{"formula": "GaTi6N", "sg": "R-3, No. 148", "xc": "LDA", "remark": "doubtful: it includes the strain energy of another functional's geometry", "formation energy [eV per atom]": -0.77}
{"formula": "Fe6In2SnSb", "sg": "P-6m2", "case": "spins ferromagnetic", "xc": "GGA-PBEsol", "formation energy [eV per atom]": 0.18}
{"formula": "KAsF4", "sg": "Pmn21, No. 31", "xc": "GGA-PBEsol", "formation energy [eV per atom]": -2.29}
{"formula": "Nb2FeZn", "sg": "P4/mmm", "xc": "OFR2", "formation energy [eV per atom]": 0.01}
{"formula": "AlPd2Y3", "sg": "P4/mmm, No. 123", "xc": "HSE", "remark": "doubtful: it includes the strain energy of another functional's geometry", "formation energy [eV per atom]": -0.85}
{"formula": "Mn5Fe", "sg": "P4/mmm, No. 123", "xc": "GGA-PBEsol", "remark": "doubtful", "formation energy [eV per atom]": -0.01}
{"formula": "Ta7Pd", "sg": "Pm-3", "xc": "SevenNet-0 (machine-learned potential)", "formation energy [eV per atom]": -0.12}
{"formula": "CdSnZn2O4", "sg": "P2/m", "xc": "vdW-DF2", "remark": "doubtful: it includes the strain energy of another functional's geometry", "formation energy [eV per atom]": -1.19}
{"formula": "Zr2YGe4", "sg": "Immm, No. 71", "xc": "HSE", "formation energy [eV per atom]": -0.71}
{"formula": "Al3Ga4P2As5", "sg": "Imm2, No. 44", "xc": "GGA-PBEsol", "formation energy [eV per atom]": -0.38}
{"formula": "Tl2NbBr2I4", "sg": "I4/mmm", "xc": "vdW-DF3-opt2", "formation energy [eV per atom]": -0.95}
{"formula": "Mn2BeMgTe4", "sg": "Cm, No. 8", "xc": "r²SCAN", "remark": "doubtful: it includes the strain energy of another functional's geometry", "formation energy [eV per atom]": -0.62}
{"formula": "Bi2STe2", "sg": "Cm, No. 8", "xc": "rev-vdW-DF2", "formation energy [eV per atom]": -0.22}
{"formula": "FeRhCaGe2", "sg": "I-4m2, No. 119", "xc": "AM05", "remark": "doubtful: it includes the strain energy of another functional's geometry", "formation energy [eV per atom]": -0.52}
{"formula": "ZnCaPH", "sg": "P63mc, No. 186", "xc": "MACE-MPA-0 (machine-learned potential)", "formation energy [eV per atom]": -0.75}
{"formula": "Ca2SnTe3", "sg": "P-3m1", "xc": "HSE", "formation energy [eV per atom]": -1.29}
{"formula": "GaCuOS", "sg": "P21/c, No. 14", "xc": "WC", "remark": "doubtful: it includes the strain energy of another functional's geometry", "formation energy [eV per atom]": -0.97}
{"formula": "Pt6MnFe5", "sg": "Immm, No. 71", "xc": "r²SCAN", "remark": "not the ground state", "formation energy [eV per atom]": -0.38}
{"formula": "SrCu2Ga2", "sg": "P4/nmm", "xc": "GGA-PBEsol", "formation energy [eV per atom]": -0.30}
{"formula": "Ga2B2N3P", "sg": "R3m, No. 160", "xc": "GGA-PBEsol", "formation energy [eV per atom]": -0.48}
{"formula": "Bi2CaLi4", "sg": "R-3m, No. 166", "xc": "r²SCAN", "remark": "doubtful: it includes the strain energy of another functional's geometry", "formation energy [eV per atom]": -0.76}
{"formula": "In2AuPd11Sc2", "sg": "I4/mmm, No. 139", "xc": "PET-OMat-S (machine-learned potential)", "formation energy [eV per atom]": -0.67}
{"formula": "AlRu5Mo4", "sg": "P4/mmm, No. 123", "xc": "BEEF-vdW", "formation energy [eV per atom]": -0.09}
{"formula": "ScGaIn4Sb6", "sg": "Pmm2, No. 25", "xc": "vdW-DF", "remark": "doubtful: it includes the strain energy of another functional's geometry", "formation energy [eV per atom]": -0.17}
{"formula": "Cu2GaVS4", "sg": "I-4", "xc": "r²SCAN", "formation energy [eV per atom]": -0.76}
{"formula": "Hg2MgZnSe4", "sg": "Aem2", "xc": "PET-MAD-S 1.6 (machine-learned potential)", "formation energy [eV per atom]": -0.70}
{"formula": "Bi2SSeTe", "sg": "Pm, No. 6", "xc": "rev-vdW-DF2", "formation energy [eV per atom]": -0.37}
{"formula": "RuAu3Al4", "sg": "P4/mmm", "xc": "optPBE-vdW", "formation energy [eV per atom]": -0.35}
{"formula": "HfAlNbN3", "sg": "P3m1", "xc": "WC", "remark": "doubtful: it includes the strain energy of another functional's geometry", "formation energy [eV per atom]": -1.61}
{"formula": "Cu4P2BrCl", "sg": "I-4, No. 82", "xc": "GGA-PBEsol", "formation energy [eV per atom]": -0.03}
{"formula": "Pt2TiS2Se4", "sg": "Cm, No. 8", "xc": "rev-vdW-DF2", "formation energy [eV per atom]": -0.67}
{"formula": "Al2RuB2", "sg": "P4/mbm, No. 127", "xc": "RPA@PBEsol", "remark": "doubtful: it includes the strain energy of another functional's geometry", "formation energy [eV per atom]": -0.32}